Simulation summary

Crystal & System & Theory & Remark & Result \\
\hline
bare Ru(0001) surface & reaction HfCl4 → HfCl3* + Cl* at a full inhibitor layer of pyridine (bound by pyridine → pyridine*; 2.5 per nm²), less one molecule per cell,, 1.57 nm² cell & r2SCAN+rVV10 & not checked against measurements; an unconfirmed saddle; the inhibitors move aside, over an unknown barrier & transition-state energy relative to the separated reactants -2.24 eV; activation energy from the adsorbed state 0.99 eV; inhibitor-induced shift in transition-state energy (inhibited minus uninhibited surface, each at its best site) 0.58 eV \\
BHN(C(CH$_{3}$)(NCH$_{3}$))(CH$_{3}$)* + H* formation from BH$_{2}$N(C(CH$_{3}$)(NCH$_{3}$))(CH$_{3}$)* on a (111)-oriented Rh surface & - & harmonic transition-state theory on optB88-vdW//rev-vdW-DF2 & the same calculation in rev-vdW-DF2 missed its lab check on barriers & lg(k$_{fwd}$/s⁻¹) at 200 °C 13.0; lg(k$_{fwd}$/s⁻¹) at 300 °C 13.1; lg(k$_{fwd}$/s⁻¹) at 400 °C 13.1; lg(k$_{rev}$/s⁻¹) at 300 °C, site-normalised, unit coverages 12.1; log10 γ at 300 °C, γ = reaction probability per gas-surface collision 0.0 \\
two-atom system of uncharged V and Ag in free space & lowest electronic state found, spin-unrestricted & scalar-relativistic CCSD(T) & unlike r2SCAN's & excess of α over β electrons at an interatomic distance of 0.6 Å 4 \\
amorphous indium-zinc oxide (1:1 In:Zn) & In atom (neighbours O at 2.09, 2.15, 2.20, 2.28 and 2.35 Å; H at 1.97 Å; nearest metal In at 3.36 Å; 1.97 Å from the defect) at an O vacancy holding one H (charge +1; as H on metal; the missing O was bonded to 4 In; nearest metals In at 2.1 Å, In at 2.1 Å, In at 2.4 Å, In at 2.5 Å and In at 3.6 Å) & LAK ΔSCF on r2SCAN geometries & not checked against measurements; a learned potential made the glass; without the cell's charged background, about 0.2 eV higher per unit of positive charge & In 3d XPS binding energy shift vs. the mean over In atoms in the defect-free film -0.02 eV \\
amorphous-phase InGaZnO$_{4}$ & Zn atom (bonded to 5 O; to 4 O without the defect; 3.41 Å from the defect) at an O vacancy (charge +2; the missing O was bonded to 2 In and 2 Zn; nearest metals Zn at 2.2 Å, In at 2.3 Å, In at 2.4 Å, Zn at 2.5 Å and Zn at 3.4 Å) & r2SCAN meta-GGA & such values missed their lab check; a learned potential made the glass & ⁶⁷Zn C_Q -24.6 MHz; η (EFG) 0.86 \\
H2S adsorbed on Si(100)-(2×1), with one Cl on each dimer atom & coverage 0.85 per nm², intact & RPA@PBEsol//r2SCAN+rVV10 & not checked against measurements & ΔE$_{ads}$ (negative means binding) -0.12 eV \\
amorphous SiO2 with 4.1 OH per nm² & bis(ethylcyclopentadienyl)ruthenium adsorbed on a full inhibitor layer of (dimethylamino)trimethylsilane (bound by SiMe3(NMe2) + H* → SiC3H9* + C2H7N; 2.8 per nm²), less one molecule per cell,, 1.45 nm² cell & transition-state theory on r2SCAN+rVV10 & not checked against measurements; one patch of a glass that a learned potential made; the slab has a lower form; with estimated vibrations & Arrhenius E$_{des}$ for intact molecular desorption at 250 °C 0.65 eV; base-10 logarithm of the Arrhenius A factor for non-dissociative desorption in s⁻¹ at 250 °C 18.2; base-10 logarithm of the rate constant for desorption of the intact molecule in s⁻¹ at 150 °C 10.5; base-10 logarithm of the rate constant for desorption of the intact molecule in s⁻¹ at 250 °C 12.0; base-10 logarithm of the rate constant for desorption of the intact molecule in s⁻¹ at 350 °C 13.0 \\
gas-phase dissociative electron attachment e⁻ + SiMe3(OiPr) → SiMe2(OiPr)⁻ + CH3 & - & r2SCAN-D4//ωB97X-D3(BJ) & not checked against measurements & minimum energy thermochemically required for the reaction at 0 K 2.84 eV \\
the reaction Ru(EtCp)2* → Ru(cyclo[C(CHCH3)CHCHCHCH])(EtCp)* + H* on Ru/Si-terminated CsCl-type RuSi(110) & - & rev-vdW-DF2 & - & breaking C-H bond distance at the TS 1.72 angstrom; transition-state imaginary-mode wavenumber with immobile slab atoms, sign dropped 581 1/cm; net Bader charge of the adsorbate at the transition state -0.09 e; zero-point energy correction to the forward activation energy -0.15 eV \\
Mo(110) slab with a p(2×1) array of O adatoms in threefold-coordinated hollows (½ monolayer) & Cl atom (bonded to 3 Mo of the surface; one of 2 alike) of reacted Cl2 (split into 2 × Cl (on Mo)), coverage 0.89 per nm² & RPBE ΔSCF on r2SCAN+rVV10 geometries & not checked against measurements; other products may be lower & ΔE$_{B}$(Cl 2p3/2) vs. Cl bonded to Cl in Cl$_{2}$(g), Φ of the adsorbate-free surface added -3.95 eV \\
amorphous In-Ga-Zn-O (In:Ga:Zn = 4:2:3) & O atom (bonded to 2 In and 1 Ga; 3.21 Å from the defect) at an O vacancy (charge +2; the missing O was bonded to 1 In, 1 Ga and 1 Zn; nearest metals Zn at 2.0 Å, Ga at 2.5 Å, In at 2.5 Å, Zn at 3.2 Å and Ga at 3.6 Å) & LAK on r2SCAN geometries & such values missed their lab check; a learned potential made the glass & C_Q (e²qQ/h) of ¹⁷O 3.97 MHz \\
the aqueous cleavage of the Si-N bond of Si(NH2)2(OH)-NHSiH3 (a cluster model of silicon nitride) by water (helped by H2PO4⁻) & 3 further explicit waters, etchant at 1 mol/L, associative path & r2SCAN-D4/SMD//B3LYP-D4 & this method missed its lab check; in ωB97M-V/SMD it lies below a neighboring minimum, so is no barrier from that side & fourth transition-state free energy with respect to infinitely separated reactants (hydrogen transfer, 25 °C) -30.6 kJ mol⁻¹ \\